Calculated properties

compound & space group & system & theory & remark & surface energy σ [J/m2] \\
\hline
intermetallic CoSn4 & Ccce & (010) surface, 17.2 Å thick film & HSE & doubtful: it includes the strain energy of another functional's geometry & 0.60 \\
intermetallic Ru2Co3Ni2 & Cm & (010) surface, 7.1 Å thick film & MACE-MPA-0 (machine-learned potential) & - & 2.53 \\
CsPtF6 & R-3m & (11-20) surface, 12.0 Å film & vdW-DF3-opt2 & doubtful: it includes the strain energy of another functional's geometry & 0.16 \\
BaCa6 & R-3 & (11-20) surface, 8.2 Å film & GGA-PBEsol & - & 0.56 \\